{"compound": "InGaZnO4 in the amorphous phase", "system": "In atom (with a share of the trapped electrons; neighbours O at 2.08, 2.10 and 2.11 Å; nearest metal In at 2.95 Å; 6.15 Å from the defect) at an O vacancy holding one H (charge -1; as H on metal; the missing O was bonded to 3 In; nearest metals In at 1.9 Å, In at 2.0 Å, In at 2.2 Å, Zn at 3.0 Å and In at 3.1 Å)", "method": "r²SCAN", "remark": "a learned potential made the glass; it may ionize in a larger cell; metals trap two of the electrons, and in HSE06 such forms are almost never as stable as charge +1", "gain of s electrons in the atom's sphere (relative to the same atom without the defect)": 0.18}
{"compound": "a-InZnO (In:Zn = 1:3)", "system": "Zn atom (with a share of the trapped electrons; neighbours O at 1.98, 2.06 and 2.07 Å; nearest metal Zn at 2.61 Å; 1.7 Å from the defect) at an O vacancy (charge 0; the missing O was bonded to 1 In and 3 Zn; nearest metals Zn at 1.7 Å, Zn at 1.8 Å, In at 2.0 Å, Zn at 2.4 Å and In at 3.3 Å)", "method": "r²SCAN", "remark": "a learned potential made the glass", "gain of s electrons in the atom's sphere (relative to the same atom without the defect)": 0.05}
{"compound": "Ga2O3 in the amorphous phase", "system": "Ga atom (with a share of the trapped electrons; neighbours O at 1.99, 2.02, 2.13 and 2.26 Å; nearest metal Ga at 2.45 Å; 1.45 Å from the defect) at an O vacancy (charge 0; the missing O was bonded to 3 Ga; nearest metals Ga at 1.4 Å, Ga at 1.5 Å, Ga at 2.3 Å, Ga at 3.2 Å and Ga at 3.6 Å)", "method": "r²SCAN", "remark": "a learned potential made the glass", "gain of s electrons in the atom's sphere (relative to the same atom without the defect)": 0.17}